Q: What does r2SCAN meta-GGA give for HfCr2N in Cmmm?
A: The ΔE$_f$ is -0.38 eV/atom.